When a neutral H interstitial in Zr3TiN4 (space group Pmmm) (32-atom cell) is calculated with DFT (PBE), the N(E) within ~0.4 eV of EF is 0.362 states/eV per atom.
We ran DFT (PBE) on ordered ZnGa0.5AlIn0.5O4 (space group #12) and found that its formation energy from the elements is -2.09 eV per atom.
When Zn2As3I (001) (space group #15) (7.7 Å thick layer) is calculated with DFT (PBE), the work function is 4.70 eV.
When ordered Al0.5Ga0.5N (space group #123) is calculated with DFT (LDA), the mixing energy relative to AlN and GaN in the Fm-3m structure is 36.14 meV/atom.
We ran DFT (LDA) on ordered K0.5Rb0.5TaO3 (space group #12) and found that its me* is 2.70 m_0.
We ran DFT (r2SCAN) on GeSc2S4 (100) (space group #119) (7.8 Å thick layer) (remark: doubtful: it includes the strain energy of another functional's geometry) and found that its surface energy γ is 0.40 J m-2.
We ran HSEsol on mercury replacing gallium (site 1 of 2) in Sc3Ga2AlN6 (space group #156) (1-in-6 replacement) and found that its computed E_LUMO − E_HOMO is 0.000 eV.
We ran DFT (LDA) on a neutral O vacancy in ZrGeO4 (space group I41/a) (24-atom cell, from the pure elements) (remark: doubtful: it includes the strain energy of another functional's geometry) and found that its E_f is 4.36 eV.
When the (001) facet of reidite (zirconium silicate) (7.8 Å thick layer) is calculated with DFT (PBEsol), the IP is 7.43 eV.
We ran PBE+D3(BJ) on a 2D slab of BiSb3Se2Te4 (space group #8) (1-layer) and found that its formation energy from the elements is -0.14 eV per atom.
We ran rev-vdW-DF2 on ordered Sn0.375Ge0.625S0.5Se0.5 (space group #6) (remark: doubtful: differences from other cells or methods may come from unequal k-meshes, smearings or other settings) and found that its me* is 0.33 m_0.
When Ti2IrNiGe2 (100) (space group #31) (5.8 Å thick layer) is calculated with DFT (r2SCAN), the work function is 4.58 eV.